DFT results

Compound	Case	Functional	Remark	Result
Mo(110) surface with a 1/2 ML (2×1) oxygen overlayer in threefold sites	surface O atom (bonded to 3 Mo, and to Hf of the adsorbate; 0.2 Å above the adsorbate-free surface's top heavy atom) beside intact adsorbed HfCp2Cl2, at a coverage of 0.89/nm²	r2SCAN on r2SCAN+rVV10 geometries	-	ground-state Bader charge of O -1.22 e; net Bader charge of the core-ionized oxygen atom, core-hole charge included -0.82 e
fluorinated monoclinic HfO2(001), with 7.6 bridging F per nm²	O atom (bonded to Ru, and to Hf of the surface) of intact adsorbed RuO4, coverage 0.95 per nm²	r2SCAN on r2SCAN+rVV10 geometries	one of several forms of this termination; the surface is metastable, as it has a lower form; less sure, as electrons probably drifted into a level that the hole pulls down	net Bader charge of the core-ionized oxygen atom, core-hole charge included -0.52 e; Bader electrons gained by the adsorbate upon core-hole creation (overestimates the charge transfer) 0.40
α-cristobalite SiO2(101) with 4.9 single silanols per nm²	O atom (in C13H17O4Zr; bonded to C and Zr; accepting 2 H bonds from O) of the adsorbed product of the step O-Zr(MeCp)2(OMe)* + O3 → O-Zr(MeCp)(OMe)(MeCpO3)* (earlier: Zr(MeCp)2Me(OMe) binds at O-H and loses Me as CH4), coverage 0.61 per nm²	r2SCAN on r2SCAN+rVV10 geometries	the product may have lower forms	ground-state Bader charge of O -1.23 e; net Bader charge of the core-ionized oxygen atom, core-hole charge included -0.73 e; Bader electrons gained by the adsorbate upon core-hole creation (overestimates the charge transfer) 0.13
an extra O atom in amorphous ZrB2	in one cell, at the highest saddle of the easiest endless path, with nearby atoms B 1.49, Zr 2.08, Zr 2.11, Zr 2.15 Å away	DFT-r2SCAN	a learned potential made the glass	Bader charge on O -1.55 e; estimated partial volume per O atom 8.2 Å³; maximum host-atom displacement (B atom) 0.68 Å